Task: estimate the r²SCAN result for N on O's site in amorphous InGaZnO4 of low density (4.75 g/cm³) (charge +1, as N bonded to an O, with O bonded to Zn at 1.97 Å, Zn at 2.10 Å, and N bonded to Zn at 2.02 Å, In at 2.14 Å, In at 2.19 Å) (remark: a learned potential made the glass).
Answer: length of the O–N bond 1.522 angstrom, highest harmonic vibrational frequency of the defect atoms (host fixed) 766 cm^-1, Bader charge of that O -0.90 e and Bader charge of that N -0.84 e